Computed values

[PBE-D3] HF + CF₃COOH (T = 230 °C, p = 1000 Pa) (remark: the pressure is the additive's, beside 1,000 Pa of HF): transition state energy ETS with the helper molecule on nitride = -0.64 eV, additive-assisted fraction of the nitride etch rate = 0.75, TS energy of the additive-assisted pathway on oxide = 0.03 eV, common logarithm of the selectivity for the nitride = 3.79